Simulation summary

splitting of surface-bound HF into adsorbed fluorine and hydrogen atoms on Al-terminated Al<sub>3</sub>Ti(110) | harmonic transition-state theory on rev-vdW-DF2 (remark: this method missed its lab check on barriers) | log₁₀ of the forward rate constant k<sub>f</sub> (s⁻¹) at 200 °C 10.7 | log₁₀ of the forward rate constant k<sub>f</sub> (s⁻¹) at 300 °C 10.7 | log₁₀ of the forward rate constant k<sub>f</sub> (s⁻¹) at 400 °C 10.8 | log10 of the reverse rate constant in s⁻¹ at 300 °C, per site at unit coverages 0.2 | log10 of the reaction probability per gas-surface collision at 300 °C -0.6
Mo/Mo via interface, bcc (001) on both sides, with 6.7 Cl atoms/nm² at the interface, stacking from bottom to top, close-packed rows parallel | r²SCAN + Landauer transport (remark: this method missed its lab check on sharp joins of pure metals; an idealized interface; a lower electronic state may exist; it has moments that may be an artifact) | RA product 1.28 fΩ m² | average probability of electron reflection 61.3 % | Landauer conductance per unit area 0.4804 ×10¹⁵ S/m²
gas-phase reaction Si(CH3)3(N(CH3)2) + cyclo[OSiH2OSiH2] → Si(CH3)3(OSiH2OSiH2N(CH3)2), second reactant: a molecular model of a siloxane ring of two Si; surface modeled: silica | r²SCAN-D4//ωB97X-D3(BJ) (remark: not checked against measurements) | ΔH<sub>rxn</sub> at 298 K -163.1 kJ mol⁻¹
3C-SiC (space group F-43m), Cr substituting for C, charge state +1, 3 unpaired electrons, off-site Cr resembling a vacancy-interstitial pair, free-carrier scattering neglected, defect concentration 1 × 10²⁰ cm⁻³ | HSE06 (partly with r²SCAN force constants) + T-matrix and Boltzmann transport (remark: the same calculation in r2SCAN missed its lab check on dopants that give free carriers; the defect's scattering is probably a little low; leaves out scattering by the defect's spin or reorientation; may not be converged in the phonon mesh) | κ<sub>L</sub> (300 K, defect IFC perturbation only) 209 W m-1 K-1
IrH(CO)<sub>3</sub>(ads) → IrH(CO)<sub>2</sub>(ads) + CO(ads) on Ir(111) | r²SCAN+rVV10//rev-vdW-DF2 (remark: this method puts whole depositions too far uphill) | reaction energy E<sub>rxn</sub>, non-interacting separate adsorbates -0.54 eV
wet-chemical Ge-Si bond oxidation in native-oxide-capped SiGe (cluster model Ge(OSiH<sub>3</sub>)(SiH<sub>3</sub>)<sub>2</sub>-SiH<sub>3</sub>) by aqueous HO<sub>2</sub>⁻, extra explicit H2O: 3, etchant: 1 mol/L, path: alternative to lowest found, mechanism: multistep oxidation | r²SCAN-D4/SMD//B3LYP-D4 (remark: this method missed its lab check; the vibrations don't confirm a saddle; ωB97M-V's barriers for Ge and SiGe are far above those from measured etch rates) | activation free energy at 25 °C (largest rise from the reactants or any earlier minimum) 26.7 kJ mol⁻¹
hydroxylated monoclinic ZrO2(-111), with 4.5 bridging OH per nm², adsorbed product of the step O-Zr(NMe2)3* + O3 → O-Zr(NMe2)2(NMeCH2-OOOH)* (earlier: Zr(NMe2)4 binds at O-H and loses NMe2 as HNMe2), coverage 0.75 per nm² | r²SCAN on r²SCAN+rVV10 geometries (remark: the product may have lower forms) | vacuum-level shift upon adsorption (vs. the adsorbate-free surface) -0.28 eV
clean Si(111)-2×2 with adatoms, reaction SiHCl3(g) → SiCl3* + H* (dissociative adsorption; SiCl3 goes to the Si rest atom and H to the Si adatom) at an adatom and the nearest rest atom (bare Si and bare Si), simulation box cross-sectional area: 1.54 nm2 | transition-state theory on rev-vdW-DF2//r²SCAN+rVV10 (remark: r2SCAN+rVV10 missed its lab check on barriers; a barrierless path may exist) | log10(k<sub>f</sub>/s⁻¹) at 800 °C starting from the adsorbed pre-reaction complex 10.4 | log10(k<sub>f</sub>/s⁻¹) at 1000 °C starting from the adsorbed pre-reaction complex 10.6
amorphous-phase InGaZnO<sub>4</sub>, In atom (with a share of the trapped electrons; neighbours O at 2.18, 2.19, 2.21, 2.24 and 2.40 Å; nearest metal In at 2.81 Å; 5.38 Å from the defect) at interstitial H (charge -1; as a hydroxyl; nearest metals Zn at 2.2 Å, Zn at 2.3 Å, Ga at 2.4 Å, In at 2.7 Å and In at 3.0 Å) | r²SCAN ΔSCF (remark: not checked against measurements; a learned potential made the glass; it may ionize in a larger cell; metals trap two of the electrons, and in HSE06 such forms are almost never as stable as charge +1; includes a lasting rearrangement of the glass; without the cell's charged background, about 0.2 eV higher per unit of positive charge) | ΔBE(In 3d) relative to the In mean in the defect-free film -0.53 eV
wurtzite Al<sub>0.75</sub>Sc<sub>0.25</sub>N with 8.33% Ga on the cation sublattice, (0001)-oriented film at 0% epitaxial strain, biaxial, one Al<sub>32</sub>Sc<sub>12</sub>Ga<sub>4</sub>N<sub>48</sub> special quasirandom structure, uniform switching through the hexagonal layered (h-BN-type) phase | DFT-LDA | half of the polarisation reversal 2P_s along the c-axis 118.4 μC/cm2
C-type Y<sub>2</sub>O<sub>3</sub>, F substituting for O, charge 0, spin 1/2, about C1 symmetry, nucleus: Y with 6 O at 2.24 to 2.37 Å, 3.67 Å from the atom with the most spin | DD-PBE0 on HSE06 geometries (remark: hardly checked against measurements for such a metal; this charge is never the stable one; the orbital term is left out, and may be large; the isotropic part lacks core polarization) | isotropic part of the ⁸⁹Y hyperfine tensor -21.6 MHz | Y-89 axial HFCC b (A∥ = a<sub>iso</sub> + 2b) -2.82 MHz
β-Si<sub>3</sub>N<sub>4</sub>, B substituting for Si, charge 0, spin 1/2, about Cs symmetry, nucleus: Si with 4 N at 1.73 to 1.74 Å, 3.41 Å from the atom with the most spin, mean of 4 alike | PBEsol on HSE06 geometries (remark: the isotropic part lacks core polarization) | ²⁹Si Fermi contact term 3.63 MHz | A<sub>dip</sub>(²⁹Si) (A∥ = A<sub>iso</sub> + 2A_dip) -0.36 MHz
gas-phase dissociation SiH(NEt2)2⁺ → SiH(NEt2) + NEt2⁺ (rearranged) | ωB97M-V//ωB97X-D3(BJ) (remark: not checked against measurements) | 0 K dissociation energy 2.04 eV
AlH<sub>2</sub>F(a) → AlH<sub>2</sub>(a) + F(a) on IrAl(110)-Al/Ir | RPBE//rev-vdW-DF2 (remark: a bond is so stretched that an adsorbate may be little more than its pieces; the saddle has no imaginary mode on a rigid slab) | barrier height from the adsorbed reactant to the transition state 1.70 eV
adsorbed Al(CH<sub>3</sub>)<sub>2</sub>Br on Al/Sc-terminated Al<sub>3</sub>Sc(111) | optB88-vdW//rev-vdW-DF2 (remark: the same calculation in rev-vdW-DF2 missed its lab check; some starts fell apart, so it may be short-lived) | binding energy to the surface (negative if bound) -1.52 eV | E<sub>f</sub> (vs. Al(s), HBr(g), CH<sub>4</sub>(g), H<sub>2</sub>(g)) -1.58 eV
rock salt AlN with Zr on 6.25% of the cation sites and compensating vacancies on 2.08% of the cation sites, stress-free, one quasi-random Al44Zr3N48 cell | HSE06 on r²SCAN+rVV10 geometries (remark: this method missed its lab check) | calculated band gap E<sub>g</sub> (counting any defect levels) 3.32 eV
LaNi2Si (space group R-3m), r2SCAN structure | HSE | resistivity–mean free path product for transport along a, constant-λ approximation 9.25 ×10⁻¹⁶ Ω m² | ρλ along the c axis at constant λ 25.5 ×10⁻¹⁶ Ω m² | constant-mean-free-path ρλ (harmonic mean over the three principal axes) 11.7 ×10⁻¹⁶ Ω m²
zinc-blende InP (space group F-43m), Be on In's site next to interstitial H, charge 0, C3v symmetry | PBEsol at r²SCAN's lattice (remark: further local modes may be missing) | d(H–P) at the defect (64-atom host supercell, 1 k-point) 1.441 Å | d(Be–H) at the defect (64-atom host supercell, 1 k-point) 2.034 Å
gas-phase reaction MoCl5 + Si(OH)(OSiH3)3 → Mo(OSi(OSiH3)3)Cl4 + HCl, second reactant: a molecular model of a lone silanol; surface modeled: silica | transition-state theory with Eckart tunneling on ωB97M-V//ωB97X-D3(BJ) (remark: not checked against measurements) | log10 of the high-pressure-limit rate constant (cm³ molecule⁻¹ s⁻¹) at 100 °C -17.2 | log10 of the high-pressure-limit rate constant (cm³ molecule⁻¹ s⁻¹) at 200 °C -17.2 | log10 of the high-pressure-limit rate constant (cm³ molecule⁻¹ s⁻¹) at 300 °C -17.1 | log10 of the high-pressure-limit rate constant (cm³ molecule⁻¹ s⁻¹) at 400 °C -17.0
an isolated pair of neutral Te and La atoms, lowest electronic state found, spin-unrestricted | scalar-relativistic MP2 (remark: less sure, as one determinant describes the pair poorly; unlike r2SCAN's) | N<sub>α</sub> − N<sub>β</sub> at R = 1.8 Å 1
gas-phase dissociative ionization e⁻ + SiPh(OMe)2 → SiPh(OMe)⁺ + OCH3 + 2 e⁻ | r²SCAN-D4//ωB97X-D3(BJ) (remark: not checked against measurements) | thermochemical reaction threshold ΔE(0 K) 10.70 eV
*Nb(CH<sub>3</sub>)<sub>2</sub> → *Nb(CH<sub>3</sub>) + *CH<sub>3</sub> on the Si-terminated (10-12) facet of NbSi<sub>2</sub> | harmonic transition-state theory on optB88-vdW//rev-vdW-DF2 (remark: the same calculation in rev-vdW-DF2 missed its lab check on barriers; a bond is so stretched that an adsorbate may be little more than its pieces) | log₁₀ of the forward rate constant k<sub>f</sub> (s⁻¹) at 200 °C 12.6 | log₁₀ of the forward rate constant k<sub>f</sub> (s⁻¹) at 300 °C 12.7 | log₁₀ of the forward rate constant k<sub>f</sub> (s⁻¹) at 400 °C 12.8
H_i in a-In-Zn-O (In:Zn = 1:1), mean of the samples | r²SCAN + transition-state theory (remark: a learned potential made the glass; the activation energy is too high, to judge by measurements) | log10 of the effective defect diffusivity in cm²/s at 100 °C, Fermi level at the conduction band minimum, including trapping at charge -1 -17.3 | log10 of the effective defect diffusivity in cm²/s at 200 °C, Fermi level at the conduction band minimum, including trapping at charge -1 -14.0 | log10 of the effective defect diffusivity in cm²/s at 300 °C, Fermi level at the conduction band minimum, including trapping at charge -1 -11.9 | log10 of the effective defect diffusivity in cm²/s at 400 °C, Fermi level at the conduction band minimum, including trapping at charge -1 -10.4
unsupported (100) nanosheet comprising 6 cationic layers of m-Hf<sub>0.5</sub>Zr<sub>0.5</sub>O<sub>2</sub> (P21/c), alternating planes of hafnium and zirconium, uptake of 2 HF per 27 Å² cell on each face | r²SCAN+rVV10 (remark: not checked against measurements) | average cation Bader charge in cation layer 1 from the surface (averaged over both surfaces) 2.71 e | average cation Bader charge in cation layer 2 from the surface (averaged over both surfaces) 2.67 e | average cation Bader charge in cation layer 3 from the surface (averaged over both surfaces) 2.66 e